compound	symmetry	system	method	result
Hf4O	Pm-3m	-	r2SCAN+SOC	near-Fermi-level density of states (DOS, window half-width ≈ 0.2 eV) 0.645 states/eV per atom
intermetallic NbTaV	Imma	applied [100]–[001] shear of +3%	HSE	calculated bandgap 0.0 eV
CaPdAgSi2	I-4m2	-	MS2	calculated bandgap 0.0 eV
Rh6SnSb (rhodium tin antimonide)	Fm-3m	-	PBEsol+SOC	calculated bandgap 0.0 eV